Task: estimate the PBEsol+SOC result for Ni5O8 [C2/m] (remark: not the ground state).
Answer: net magnetic moment μ 0.28 Bohr magnetons per atom

Task: estimate the r2SCAN result for a (001)-oriented rock-salt CrN surface [Fm3̄m, no. 225] (4.1 Å thick) (remark: not the ground state; doubtful).
Answer: net magnetic moment μ 1.50 Bohr magnetons per atom

Task: estimate the HSE06 result for MnCu3N [Pm-3m].
Answer: net magnetic moment μ 1.06 Bohr magnetons per atom

Q: What does PBEsol give for Ga₂RuFe₃ [P1, no. 1] (remark: doubtful: it relaxed to a cell whose proportions differ from the given one's by over 8%)?
A: The net magnetic moment μ is 1.19 Bohr magnetons per atom.